Crystal, Space group, System, Theory, Remark, Highest phonon wavenumber at q = 0 (without LO–TO splitting) [cm-1]
K3AlP2, Ibam, +1.6% biaxial strain in the (001) plane, r2SCAN, without LO-TO splitting, 368